Calculated properties

GaAlBSb3 [Cm] was studied in r2SCAN (remark: doubtful: the gap is so narrow that the bands may be inverted), where its electron band mass equals 0.21 m₀.

Mg$_{2}$CdPbSeTe$_{3}$ [Pm, #6] was studied in HSE06, where its calculated E$_{g}$ (direct) equals 2.316 eV and its directionally averaged hole effective mass (harmonic mean) equals 0.621 m₀.

ZrNbC [P-3m1, #164] (under 5 GPa) was studied in LDA, where its density of states within about 0.4 eV of the Fermi energy equals 0.742 states/eV per atom.

CaPbTl$_{2}$Se$_{2}$Cl$_{2}$ [R3m, #160] was studied in rev-vdW-DF2, where its atomic volume equals 30.4 Å3/atom.